Computed values

- Ru2N (space group R-3m), (11-20) surface, 5.4 Å film: WC work function 5.51 eV
- AgInSSe (space group R3m): DFT-PBEsol density of states within about 0.2 eV of the Fermi level 0.261 states/eV per atom, mean Fermi velocity 4.031 10⁵ m/s
- Ba2TiMnSb4 (space group I-4m2), (100) surface plane, 11.1 Å slab: DFT-PBEsol (remark: doubtful: it includes the strain energy of another functional's geometry) surface energy 0.88 J/m²
- Na2BrCl (space group P4/mmm): DFT-PBEsol elastic Debye temperature 253.6 K
- hexagonal lanthana (space group P-3m1), fluorine at the oxygen position (6-fold site), +1% (0001) epitaxial strain, dopant fraction 1/18: DFT (LDA) (remark: doubtful: it includes the strain energy of another functional's geometry) substitution energy 0.53 eV
- NbAsP (space group C2/m), (100) surface, 7.9 Å film: DFT-PBEsol density of states within about 0.2 eV of the Fermi level 0.419 states/eV per atom
- MoSiC2 (space group R3m): MACE-MPA-0 (machine-learned potential) bulk modulus 165 GPa
- LuVS4 (space group I41/amd): DFT-PBEsol volume 22.4 Å³ per atom